DFT results

DFT-PBEsol run on tetragonal PbTaNO2 in P4mm, in the CaTaNO2 lattice (remark: doubtful) finished: electron effective mass = 0.51 electron masses
DFT-r2SCAN run on hexagonal K2NaP in P63/mmc finished: bulk modulus = 20 GPa
vdW-DF-cx run on triclinic Cu2ZnSnS2Se2 in P1, P1-ordered, unlike-pair fraction 67% (remark: doubtful: it includes the strain energy of another functional's geometry) finished: energy relative to the C2 order = -2.510 meV/atom
PBEsol+D3 run on hexagonal AsS (arsenic monosulfide) in P63mc (remark: doubtful: it includes the strain energy of another functional's geometry) finished: formation energy = 0.32 eV per atom; vs measured: AsS (realgar (β)): formation enthalpy = -30.9 kJ/mol (298 K)
r²SCAN+D3(BJ) run on bcc argon finished: energy relative to the hcp structure = 4.92 meV/atom
SCAN0 run on CdSn3S3Se in R3m finished: computed smallest direct gap = 0.943 eV
DFT-r2SCAN run on tetragonal MnMoO4 (manganese molybdate) in P4/nbm (remark: not the ground state) finished: largest spin moment on one atom = 4.533 μB, median energy of the optical transitions = 5.715 eV
GFN1-xTB (tight binding) run on trigonal Pb5MgSe3Te3 in P3m1 finished: bulk modulus = 78 GPa
TASK run on monoclinic KTlO in C2/m, -2.4% strain applied along the [010] axis finished: computed band gap = 2.75 eV
DFT-PBEsol run on orthorhombic Cu2PbSnSeTe3 in Ama2 finished: hole mass (harmonic mean over directions) = 0.545 m_e
SevenNet-0 (machine-learned potential) run on Co3PdNi4 in C2/m, +2% biaxial strain in the (100) plane finished: energy relative to the unstrained cell = 4.497 meV/atom, mean in-plane stress, positive in tension = 2.926 GPa
EAM (force field) run on hexagonal Pd3Fe in P63/mmc finished: lowest optical phonon at the zone centre (negative if imaginary) = 72.46 cm⁻¹
BEEF-vdW run on tetragonal Sc8AsP3Sb4 in I4/mmm finished: density of states within about 0.4 eV of the Fermi level = 0.161 states/eV per atom
rigid-ion Morse (force field) run on tetragonal Ba3Sr5Ti8O24 in P4/mmm, biaxial ε∥ = +1.5%, (110) plane finished: energy relative to the unstrained cell = 5.854 meV/atom, mean in-plane stress, positive in tension = 4.947 GPa
PET-MAD-S 1.6 (machine-learned potential) run on rhombohedral Ta7Co6 in R-3m, +1% strain applied along the [0001] axis finished: volume = 14.2 Å³ per atom
HSE12 run on trigonal SrNi2O6 in P-31m, in the SrPt2O6 lattice finished: largest spin moment on one atom = 0.984 μB
SOGGA11 run on orthorhombic Hf2TiCrN4 in Imma, Imma-ordered, unlike-pair fraction 62% (remark: doubtful: it includes the strain energy of another functional's geometry) finished: formation energy = -1.46 eV per atom
r²SCAN+D3(BJ) run on monoclinic AgAuCl4 (silver tetrachloroaurate) in C2/m, under uniaxial strain of +4.5% in the [001] direction, other dimensions fixed finished: energy relative to the unstrained cell = 5.218 meV/atom, uniaxial stress, positive in tension = 1.509 GPa
DFT-PBEsol run on tetragonal Zr2TiMg3 in P4/mmm finished: elastic constant C33 = 81.92 GPa, elastic constant C44 = 67.27 GPa, Poisson's ratio (Hill average) = 0.324
PBEsol+D3(BJ) run on GeSiO4 in I41md, +3% biaxial strain in the (001) plane finished: energy relative to the unstrained cell = 19.14 meV/atom, mean in-plane stress, positive in tension = 11.38 GPa
PET-OMat-S (machine-learned potential) run on tetragonal TaAs (tantalum arsenide) in I41md, +1% strain applied along the [100] axis finished: volume = 17.7 Å³ per atom
DFT-PBEsol run on rhombohedral Rb2InBiCl6 in R3 finished: formation energy = -1.41 eV per atom
DFT-r2SCAN run on orthorhombic La2CuN3 in Immm, biaxial ε∥ = +2.4%, (100) plane finished: density of states within about 0.2 eV of the Fermi level = 0.570 states/eV per atom, spin polarisation near the Fermi level = -42.81 %, largest spin moment on one atom = 0.113 μB, energy relative to the unstrained cell = 15.21 meV/atom, mean in-plane stress, positive in tension = 6.354 GPa
DFT (LDA) run on C11b Cr2Al in I4/mmm, at 4 GPa finished: density of states within about 0.2 eV of the Fermi level = 0.854 states/eV per atom, mean Fermi velocity = 2.748 10⁵ m/s